Simulation summary

Pb4C3Ge in Amm2, -3% biaxial strain in the (010) plane
functional: r²SCAN
lattice constant a: 3.757 Å
lattice constant b: 8.188 Å
lattice constant c: 11.01 Å
density: 9.193 g/cm³
mean distance to the nearest neighbour: 2.343 Å
shortest distance from C to its first shell of neighbours: 2.285 Å

hexagonal yttrium(III) chloride (YCl<sub>3</sub>) in P6<sub>3</sub>/m, No. 176, -0.8% axial strain in the [0001] direction
functional: r²SCAN
lattice constant a: 7.550 Å
lattice constant c: 3.924 Å
density: 3.348 g/cm³
mean distance to the nearest neighbour: 2.755 Å
shortest distance from Y to its first shell of neighbours: 2.755 Å
longest distance from Y to its first shell of neighbours: 3.028 Å
measured: unstrained YCl3 (C2/m): density 2.67 g/cm³